When the (1 1 0) surface of Cu2MgSnTe4 (copper magnesium tin telluride) (space group No. 82) (a half layer of Te termination above CuMg) is calculated with r2SCAN+rVV10, the WF is 5.3 eV.
When the (0001) surface of ordered W0.75Mo0.25Te0.5SeS0.5 (space group No. 156) (S termination above W, S, Se and Mo) is calculated with r2SCAN+rVV10, the WF is 4.9 eV.
We ran DFT-r2SCAN on the (10-11) surface of ZnGeAs2 (zinc germanium arsenide) (space group No. 160) (Zn termination above As) and found that its WF is 4.8 eV.
We ran DFT-r2SCAN on the (001) surface of Fe5CoGe6 (space group P2/m) (ending in FeGe over Ge and 2 Fe) and found that its WF is 4.5 eV.
We ran DFT-r2SCAN on the (1 0 0) surface of ordered Zr0.5Ti1.5Cu (space group No. 99) (ZrTiCu termination above Ti2Cu) and found that its WF is 3.4 eV.
We ran DFT-r2SCAN on the (1 1 1) surface of L21 Cu2MnAl (a half layer of Cu termination above Al) and found that its WF is 4.1 eV.
We ran DFT-r2SCAN on the (0001) surface of MnNb4S8 (manganese niobium sulfide) (space group No. 194) (4 S termination above 4 Nb) and found that its WF is 6.1 eV.
When the (10-10) surface of SrHgPb intermetallic (space group No. 186) (a half layer of Sr termination above HgPb) is calculated with DFT-r2SCAN, the WF is 2.4 eV.
We ran DFT-r2SCAN on the (1 0 0) surface of ZrCu2Zn intermetallic (space group No. 225) (a half layer of Cu termination above ZrZn) and found that its WF is 4.3 eV.
When the (0 0 1) surface of Ba3Ag intermetallic (space group No. 63) (Ba termination above BaAg) is calculated with DFT-r2SCAN, the WF is 2.4 eV.
We ran DFT-r2SCAN on the (0001) surface of C40 titanium disilicide (TiSi2 termination above TiSi2) and found that its WF is 3.8 eV. Measurements on TiSi2 (Fddd) find a work function of 4 eV.
We ran r2SCAN+rVV10 on the (100) surface of La5ZnTe4 (space group I4/m) (ending in half a plane of LaTe over Te) and found that its WF is 2.9 eV.